First-principles data

We ran DFT-r2SCAN on Ba₃Pd₂Sn₂ [Pbcm] and found that its electronic DOS at the Fermi energy is 0.41 per eV per atom.

We ran DFT-r2SCAN on CsNaAc2O4 [Cmcm] and found that its average volume per atom is 20.5 Å³/atom.

We ran DFT-r2SCAN on the 237Np Mössbauer parameters of SrNpN₃ [C2/m] and found that its average Mössbauer isomer shift (IS) referenced to NpAl₂ is -68 mm/s.

We ran r²SCAN+U on Na₇Co₂O₆ [Cc] and found that its opposite-spin valence band edge below the VBM is 0.13 eV and its opposite-spin conduction band edge above the CBM is 0.69 eV.

We ran DFT-r2SCAN on KEuP₃O₉ [P6̄c2] and found that its opposite-spin valence band edge below the VBM is 5.30 eV and its opposite-spin conduction band edge above the CBM is 0.11 eV.

When Zr₄IrPd [Cmmm] is calculated with DFT-r2SCAN, the single-crystal elastic constant C11 is 222 GPa, the single-crystal elastic constant C12 is 114 GPa, the single-crystal elastic constant C13 is 110 GPa, the single-crystal elastic constant C22 is 179 GPa, the single-crystal elastic constant C23 is 113 GPa and the single-crystal elastic constant C33 is 226 GPa.

We ran DFT-r2SCAN on Cs2Ru(NO)(C2O4)Cl3 [P-1] and found that its single-crystal elastic constant C24 is 1.2 GPa, its single-crystal elastic constant C25 is 0.3 GPa, its single-crystal elastic constant C26 is 0.6 GPa, its single-crystal elastic constant C34 is 3.5 GPa, its single-crystal elastic constant C35 is 0.9 GPa and its single-crystal elastic constant C36 is 0.4 GPa.

We ran r²SCAN+rVV10 on C₁₈H₃₆La₂O₁₈S₆ [P1̄] and found that its electron effective mass m_e* at 14° from a is 23 m0, its electron effective mass m* along a direction tilted 21° from the reciprocal axis b* is 27 m0 and its electron mass 16° off the c-axis is 32 m0.

When BaPdSn2Si [I4mm] is calculated with DFT-r2SCAN, the Sn 5p orbital occupancy per atom is 2.8, the E_F-referenced center of mass of the occupied Sn 5p partial DOS is -3.07 eV, the Si 3p orbital occupancy per atom is 3.0 and the E_F-referenced center of mass of the occupied Si 3p partial DOS is -2.90 eV.

We ran r²SCAN+rVV10 on KNaTaCl₆ [P3̄1c] and found that its effective mass of electrons is 5.60 m0.

We ran r²SCAN+rVV10 on Na6Sn2Se7 [C2/c] and found that its m_e* (DOS) is 0.31 m0, its CB effective density of states at room temperature is 4.3e+18 cm^-3, its energy of the next conduction band above the lowest one is 0.45 eV, its effective mass of holes is 1.6 m0, its density-of-states mass m_d* for holes is 2.6 m0 and its N_V (300 K) is 1e+20 cm^-3.

When AgRhBr4 [C2/m] is calculated with r²SCAN+rVV10, the effective mass of electrons in the layer plane is 1.1 m0, the m_e* (DOS) is 4.7 m0, the CB effective density of states at room temperature is 2.5e+20 cm^-3, the energy of the next conduction band above the lowest one is 0.36 eV, the effective mass of holes is 1.1 m0 and the in-plane hole effective mass m*_h,∥ is 0.79 m0.

When double perovskite Ba₂InTaO₆ is calculated with DFT-r2SCAN, the Ta 5d orbital occupancy per atom is 2.4, the occupied Ta 5d band center relative to the valence band maximum is -3.18 eV, the O 2p orbital occupancy per atom is 5.1 and the occupied O 2p band center relative to the valence band maximum is -1.72 eV.

We ran r²SCAN+rVV10 on Ag₃AuTe₂ [Ibam] and found that its ε_2^inter(3 eV) is 15 and its ε_2^inter(5 eV) is 6.3.

We ran r²SCAN+U on EuNiB₃O₇ [Cmme] and found that its Eu 5d orbital occupancy per atom is 1.0, its E_F-referenced center of mass of the occupied Eu 5d partial DOS is -4.09 eV, its Eu 4f orbital occupancy per atom is 6.4, its E_F-referenced center of mass of the occupied Eu 4f partial DOS is -1.04 eV, its Ni 3d orbital occupancy per atom is 8.2 and its E_F-referenced center of mass of the occupied Ni 3d partial DOS is -2.92 eV.

We ran DFT-r2SCAN on Y₄SiSe₂S [P2/m] and found that its electronic DOS at the Fermi energy is 0.33 per eV per atom.